Computed values

Calculations on SrLiCs₂Br₅ (Cmc2₁) with r2SCAN+rVV10 shifted to the HSE06 gap yield an onset of direct absorption at 1 per μm of 5.62 eV, a theoretical onset above band gap of 0.12 eV, an onset of direct absorption at 10 per μm of 6.59 eV, a direct absorption at 589 nm of 0.00 per μm and an efficiency of an ideal solar cell 0.5 μm thick by direct absorption of 0.0 %.
Calculations on Pd₂Ca₂Si (C2/c) with DFT (r2SCAN) yield an interband ε2 (0.5 eV) of 55, an interband ε2 (0.75 eV) of 23, an interband ε2 (1 eV) of 23, an interband ε2 (1.25 eV) of 20, an interband ε2 (1.5 eV) of 18 and an interband ε2 (2 eV) of 17.
Calculations on AlAuZr₂ (Pmmm) with DFT (r2SCAN) yield a mean Bader basin volume (Zr) of 16.1 Å³, a mean Bader basin volume (Au) of 26.6 Å³ and a mean Bader basin volume (Al) of 18.4 Å³.
With DFT (r2SCAN), we obtain for Rh₂BiSe₂ (P2₁/m) a field gradient Vzz (Bi) of 47.1 ×10²¹ V/m², a field gradient's asymmetry (Bi) of 0.26, a quadrupole coupling size (Bi) of 481 MHz and a highest NQR line (Bi) of 79.7 MHz.
With r2SCAN+rVV10, we obtain for AlLiFr₂As₂ (Ibam) a quadrupole coupling size (As) of 44.1 MHz and a highest NQR line (As) of 22.2 MHz.
Calculations on Co₂MgLa₅ (Immm) with DFT (r2SCAN) (remark: elastically unstable) yield an elastic constant (C44) of -9.4 GPa, an elastic constant (C55) of 25.5 GPa and an elastic constant (C66) of -11.3 GPa.
With DFT (r2SCAN), we obtain for Al₃CuHf₂ (R-3m) a reflectance (450 nm) of 51 %, a reflectance (550 nm) of 50 %, a reflectance (633 nm) of 49 % and a reflectance (650 nm) of 49 %.
Calculations on C14H9ClN4O2 (P21) with r2SCAN+rVV10 yield a field gradient Vzz (Cl) of 35.2 ×10²¹ V/m², a field gradient's asymmetry (Cl) of 0.12, a quadrupole coupling size (Cl) of 69.5 MHz and a highest NQR line (Cl) of 34.9 MHz.
With hybrid DFT (HSE06), we obtain for MgCuO₂ (Cmme) a theoretical band gap of 3.03 eV.
With DFT (r2SCAN), we obtain for In₂Mg₂Sr (P4/nmm) a colour CIELAB (L*) of 78, a colour CIELAB (a*) of 4, a colour CIELAB (b*) of -5 and a colour CIELAB (C*) of 6.
With DFT (r2SCAN), we obtain for Zr2Zn3Al3 (Pmmm) a shear modulus of 83.1 GPa, a Young's modulus of 199 GPa, a Poisson ratio of 0.20, a density of 5.74 g/cm³, a hydrostatic bulk modulus of 111 GPa and a universal anisotropy index of 0.04.
Calculations on IrNi₂Ti (P4/mmm) with DFT (r2SCAN) yield a colour CIELAB (L*) of 86, a colour CIELAB (a*) of -1, a colour CIELAB (b*) of 0.00 and a colour CIELAB (C*) of 1.